First-principles data

With HSE06 ΔSCF on r2SCAN geometries, we obtain for an In atom (with a share of the trapped electrons; neighbours O at 2.20, 2.21, 2.24 and 2.25 Å; nearest metal In at 2.85 Å; 3.6 Å from the defect) at interstitial H (charge -1; as a hydroxyl; nearest metals Ga at 2.4 Å, In at 2.6 Å, In at 2.6 Å, In at 2.6 Å and In at 2.9 Å) in amorphous In-Ga-Zn-O (In:Ga:Zn = 2:2:1) (remark: not checked against measurements; a learned potential made the glass; it may ionize in a larger cell; metals trap two of the electrons, and in HSE06 such forms are almost never as stable as charge +1; without the cell's charged background, about 0.2 eV higher per unit of positive charge) a core-level In 3d binding-energy shift (relative to its element's mean in the defect-free film) of -0.61 eV.